First-principles data

When HfSi$_5$C$_6$ (space group P3m1) is calculated with PBEsol (remark: doubtful), the effective mass of electrons is 1.08 m_e. We ran LDA on L10 NiPt (space group P4/mmm) and found that its calculated energy gap is 0.0 eV. As measured, Pt0.5Ni0.5 (alloy, disordered fcc, Fm-3m) has a band gap of 0 eV (a metal, no gap). We ran PBE+D3(BJ) on Mo$_4$SSe$_7$ (space group P3m1) (-1.5% (0001) biaxial strain, out-of-plane dimension fixed) and found that its nearest-neighbor distance averaged over all atoms is 2.497 Å, its distance from molybdenum to the closest atom in its first coordination shell is 2.404 Å and its longest Mo bond length in the first coordination shell is 2.523 Å. We ran PET-MAD-S 1.6 (machine-learned potential) on Na$_3$BaLuSe$_4$ (space group P$\bar{4}$3m) (ε_[001] = +1%, uniaxial) and found that its ΔE vs. the undeformed cell is 0.250 meV/atom and its tension-positive uniaxial stress is 0.235 GPa. We ran MEAM (force field) on CoPd (space group R$\bar{3}$m) (ε_[0001] = +2.25%, uniaxial) and found that its average volume per atom is 13 A^3/atom. When zinc-blende SiGe is calculated with r2SCAN, the average volume per atom is 21 A^3/atom. We ran PBE on SiZrO$_4$ (space group I$\bar{4}$m2) (-3.6% (001) biaxial strain, out-of-plane dimension fixed) and found that its lowest zone-center optical phonon frequency (negative if imaginary) is 161.7 cm^-1. When WSSe (space group P3m1) (ε_[11$\bar{2}$0] = -1.5%, uniaxial) is calculated with GFN1-xTB (tight binding) (remark: doubtful), the harmonic average of the effective mass of holes over crystal directions is 0.909 m_e.